DFT-PBEsol run on Ga₅NiSc₆ in Cmmm, No. 65, (010) facet, thickness t = 13.9 Å finished: average DOS within approximately ±0.2 eV of the Fermi level = 0.678 states/eV per atom
DFT-HSE06 run on Pb₂AlHf₅ in I4/mcm, No. 140, (101) facet, thickness t = 12.3 Å finished: WF = 3.69 eV
DFT-PBEsol run on AgNiCo₂ in P4/mmm, No. 123, Al dopant on a Ni site (Al_Ni), substitution level 1/8 (remark: doubtful) finished: energy of substitution = -1.04 eV
DFT-r2SCAN run on LaSnSbO6 in P312 finished: calculated VBM–CBM gap = 3.95 eV